Simulation summary

compound & space group & system & functional & remark & result \\
\hline
Ir & Fm$\bar{3}$m & shear displacement of 1/2[110] across the (001) slip plane & LDA on r2SCAN geometries & not checked against measurements & γ$_{usf}$ with in-plane atomic positions held fixed and relaxation along the plane normal 1263 mJ/m² \\
Hf & P6$_{3}$/mmc & shear displacement of 1/3[$\bar{1}$2$\bar{1}$0] across the (10$\bar{1}$1) slip plane & r²SCAN & not checked against measurements; this method probably overstates the magnetism & γ$_{usf}$ with in-plane atomic positions held fixed and relaxation along the plane normal 922 mJ/m²; u$_{max}$/u$_{slip}$ on the γ-line, with relaxation only perpendicular to the slip plane 0.5; τ$_{max}$ (relaxed only along the normal) 10.59 GPa \\